Simulation summary

La₆SbPO₆ (Cm) by BEEF-vdW => calculated E_gap 0.7 eV
Ti₃Mo₅ (P4/mmm), -1.2% equibiaxial strain in (110) by PBEsol => calculated E_gap 0.0 eV
Sc₂CuAlO₅ (P3m1), constrained to the Sc₂CuGaO₅ lattice by HSE06 => calculated E_gap 1.4 eV
Ru₃CoNiSi₅ (P4mm), external pressure of 8 GPa by HSE06 => calculated E_gap 0.0 eV
SnInScTe₄, nanosheet by HSE06 => calculated E_gap 0.2 eV
LuHBrI (P3m1) by HSE06+D3(BJ) => calculated E_gap 4.0 eV
MgTl₂CdF₆ (P4/mmm), external pressure of 12 GPa by vdW-DF-cx => calculated E_gap 3.4 eV
AgCuIn2Se2Te2 (C2) by HSE06 => calculated E_gap 0.8 eV
Cr₂MoS₂Se₄ (P3m1) by HSE06 => calculated E_gap 1.1 eV
Bi₂ScS₄I (C2/m) by HSE06 => calculated E_gap 2.5 eV
TaSn2S4Se2 (P3m1) by rev-vdW-DF2 => calculated E_gap 0.0 eV
MnFePtCo (Imm2), -3.6% uniaxial deformation along [100], cell otherwise fixed by HSE12s (remark: doubtful: it relaxed to a cell whose proportions differ from the given one's by over 8%) => calculated E_gap 0.0 eV
LiF₂H (R-3m) by HSE06@PBE => calculated E_gap 10.5 eV
TiCoPtZn (F-43m) by r²SCAN (remark: not the ground state) => calculated E_gap 0.0 eV
BaGa₄O₇ (Pmn2₁), +1% equibiaxial strain in (001) by DD-r2SCANH => calculated E_gap 6.1 eV
IrPd₅Si₃ (I-4m2) by HISS => calculated E_gap 0.0 eV
Cs₅AuO₂Te (P4/mmm), uniaxially strained by +1.5% along [001] by HSE06 => calculated E_gap 2.2 eV
Rb₂CuAgHfTe₄ (C222), external pressure of 4 GPa by BLYP => calculated E_gap 1.2 eV
Hg2Cd4S3Se3 (P3m1) by HSE06 => calculated E_gap 1.0 eV
Zr₄SnS₁₀ (C2/m) by revPBE0 => calculated E_gap 2.3 eV
LuScSi (I4/mmm) by HSE06 => calculated E_gap 0.0 eV
MoSn3S7Te (P3m1) by HSE06 => calculated E_gap 0.0 eV
LiFeBr₂I₂ (C2), -0.75% equibiaxial strain in (001) by HSEsol => calculated E_gap 2.6 eV
BaSbAs (P2₁/m) by HSE06 => calculated E_gap 0.0 eV
ZnAl2SnN4 (Pm) by GW (G0W0 from PBE) => calculated E_gap 1.9 eV
Mg₃BN₃ (P4/mmm), +1.5% equibiaxial strain in (100) by evGW@r2SCAN => calculated E_gap 2.0 eV
HfZr₂Pd₄As₄ (Pm), +2.25% uniaxial deformation along [001], cell otherwise fixed by HSE06 => calculated E_gap 0.0 eV
CdAl₂O₄ (Imma) by DSH => calculated E_gap 5.4 eV
Cs2Sr2PAs (P4mm), -2.25% biaxial strain in the (001) plane by r²SCAN => calculated E_gap 1.7 eV
PbCdSe₂ (P3m1), external pressure of 2 GPa by r²SCAN => calculated E_gap 1.1 eV
V₅Al₂C₃ (R-3m), sheared by +4.5% between the [1-100] and [11-20] axes by HISS => calculated E_gap 0.0 eV
InB₅P₃As₃ (Cm) by BEEF-vdW => calculated E_gap 0.0 eV